DFT results

1. GeAsP (C2): r²SCAN+rVV10 rms displacement of Ge along the a axis at 298 K 0.122 Å, rms displacement of Ge along the b axis at 298 K 0.085 Å, rms vibrational amplitude of germanium in the c direction at 298 K 0.084 Å, rms displacement of As along the a axis at 298 K 0.110 Å, rms displacement of As along the b axis at 298 K 0.099 Å, rms vibrational amplitude of arsenic in the c direction at 298 K 0.098 Å
2. SrAg<sub>2</sub>SnSe<sub>4</sub> (strontium silver tin selenide) (I222): r²SCAN+rVV10 per-axis rms displacement of Ag atoms from equilibrium at 298 K 0.174 Å, per-axis rms displacement of Sr atoms from equilibrium at 298 K 0.143 Å, per-axis rms displacement of Sn atoms from equilibrium at 298 K 0.111 Å, per-axis rms displacement of Se atoms from equilibrium at 298 K 0.126 Å
3. TiMn<sub>2</sub>GaC<sub>2</sub> (titanium manganese gallium carbide) (P6<sub>3</sub>/mmc): r²SCAN+SOC μ<sub>orb</sub> of Mn (spins ∥ c) 0.011 μ_B, orbital moment per Mn atom (M ∥ a) 0.017 μ_B
4. Bi2Sb2Te3Se3 (R3m), holes: HSE06+SOC thermopower at 900 K for a doping level of 1e+18 cm⁻³ 34 uV/K, thermopower at 900 K for a doping level of 1e+19 cm⁻³ 71 uV/K
5. hexagonal WN(10-12)/tetragonal ZrO<sub>2</sub>(001) junction: r²SCAN+rVV10 (remark: this method failed a lab check: work of separation) W<sub>sep</sub> 1.89 J m-2
6. YCo2RhB2 (Cmmm): r²SCAN Weiss temperature 82 K
7. intermetallic ScMnCu<sub>4</sub>Al<sub>2</sub> (P4/mmm): r²SCAN+SOC anisotropy constant K -0.092 MJ/m³, magnetic anisotropy energy (MAE) -0.064 meV per magnetic atom
8. TaNiP<sub>2</sub> (tantalum nickel phosphide) (Pnma), holes: r²SCAN+SOC (remark: The undoped crystal's own electrons and holes change the coefficient by 10 μV/K or more up to 10²¹ per cm³ at 300 K, up to 10²¹ at 600 K and up to 10²¹ at 900 K, and the second set's often at heavier doping and lower temperature too. Those values hang on the overlap, and on giving electrons and holes the same relaxation time. r2SCAN can close a real gap) thermopower at 300 K for a doping level of 1e+18 cm⁻³ 9 uV/K, thermopower at 300 K for a doping level of 1e+19 cm⁻³ 9 uV/K, thermopower at 300 K for a doping level of 1e+20 cm⁻³ 9 uV/K, thermopower at 300 K for a doping level of 1e+21 cm⁻³ 2 uV/K
9. intermetallic Ni<sub>4</sub>Cu (I4/m): r²SCAN+SOC anisotropy constant K 0.28 MJ/m³, magnetic anisotropy energy (MAE) 0.023 meV per magnetic atom, μ₀H_a 1.2 T, magnetic hardness parameter 1.02, theoretical maximum energy product 68 kJ/m³
10. KIrP (P4/nmm), 193Ir Mössbauer spectrum: r²SCAN+rVV10 iridium quadrupole splitting Δ 1.35 mm/s, electric field gradient V<sub>zz</sub> at Ir 8.77 ×10²¹ V/m², EFG asymmetry parameter η at the Ir site 0.00
11. orthorhombic Ag₂SiO₃(001) deposited on tetragonal K₂PtCl₄(001): r²SCAN+rVV10 W<sub>sep</sub> 0.66 J m-2, interface dipole Δ 2.59 eV
12. Gd<sub>3</sub>MoO<sub>7</sub> (gadolinium molybdenum oxide) (Pnma): r²SCAN+U energy above the ground-state hull 3 meV atom⁻¹
13. CdSO4·H2O (P21/c), at 300 K: r²SCAN anharmonic linewidth/frequency (heat-capacity-weighted, %) 3.6
14. Rh2O3(II)-type Fe<sub>2</sub>O<sub>3</sub>: r²SCAN+SOC anisotropy constant K 0.11 MJ/m³, magnetic anisotropy energy (MAE) 0.017 meV per magnetic atom [experiment: Fe2O3 (γ (maghemite)): magnetic anisotropy constant -0.00464 MJ/m³ (298 K)]
15. Tl2U3OsO12 (Cm), 189Os Mössbauer spectrum: r²SCAN quadrupole coupling eQV_zz at the Os site 0.97 mm/s, electric field gradient V<sub>zz</sub> at Os 1.37 ×10²¹ V/m², EFG asymmetry parameter η at the Os site 0.59
16. BSeF (R3m), 300 K: r²SCAN+rVV10 phonon thermal conductivity (κ<sub>ph</sub>) 17 W m⁻¹ K⁻¹, monoisotopic lattice thermal conductivity 17 W m⁻¹ K⁻¹, lattice thermal conductivity at a grain size of 100 nm 9.3 W m⁻¹ K⁻¹, lattice thermal diffusivity 8.7 mm²/s, anharmonic linewidth/frequency (heat-capacity-weighted, %) 1.1
17. CsKBiF6 (P-31c): r²SCAN nearest-neighbour bond length d(Bi–F) 2.14 Å, nearest-neighbour bond length d(K–F) 2.66 Å, nearest-neighbour bond length d(Cs–F) 3.03 Å
18. intermetallic Sc<sub>12</sub>MgCo<sub>6</sub> (Im-3): r²SCAN magnon bandwidth 296 meV
19. intermetallic Ba<sub>6</sub>IrPt<sub>2</sub>Au (R3), 193Ir Mössbauer spectrum: r²SCAN iridium quadrupole splitting Δ -0.70 mm/s, electric field gradient V<sub>zz</sub> at Ir -4.51 ×10²¹ V/m², EFG asymmetry parameter η at the Ir site 0.00
20. SrSnSi<sub>3</sub>O<sub>9</sub> (P-6c2), Al substitutional on Sn, at the defect's most favorable μ limit: r²SCAN with HSE06 band edges (remark: further charges may be stable) formation energy (E<sub>F</sub> = E<sub>g</sub>/2) 0.79 eV
21. LaTa<sub>3</sub>O<sub>9</sub> (lanthanum tantalum oxide) (Pnma), Ta on the La site, at the defect's most favorable μ limit: r²SCAN with HSE06 band edges (remark: further charges may be stable) formation energy at the VBM for charge state +1 -1.12 eV
22. SrYAuS<sub>3</sub> (strontium yttrium gold sulfide) (P2<sub>1</sub>/m): r²SCAN electric field gradient V<sub>zz</sub> at Au 26.9 ×10²¹ V/m², EFG asymmetry parameter η at the Au site 0.12, magnitude of the Au quadrupole coupling constant 356 MHz, highest Au NQR frequency 178 MHz
23. LaMgAuP2 (P3m1): r²SCAN+SOC (remark: The undoped crystal's own electrons and holes change the coefficient by 10 μV/K or more up to 10¹⁸ per cm³ at 600 K and up to 10¹⁹ at 900 K, and the second set's often at heavier doping and lower temperature too. Those values hang on the gap, and on giving electrons and holes the same relaxation time. r2SCAN usually makes a gap too narrow. HSE06 gives these bands a gap of 0.81 eV) S (undoped, 900 K) 7 uV/K
24. cubic PbTiO<sub>3</sub>(100)/thortveitite-type In<sub>2</sub>Si<sub>2</sub>O<sub>7</sub>(110) heterointerface: r²SCAN+rVV10 with HSE06 band edges valence-band edge of PbTiO<sub>3</sub> above that of In<sub>2</sub>Si<sub>2</sub>O<sub>7</sub> 2.19 eV, conduction-band edge of PbTiO<sub>3</sub> above that of In<sub>2</sub>Si<sub>2</sub>O<sub>7</sub> 0.14 eV